Calculated properties

Crystal & Space group & Functional & Calculated electronic band gap [eV] \\
\hline
Au$_2$FeNi & P4mm, no. 99 & LDA & 0.00 \\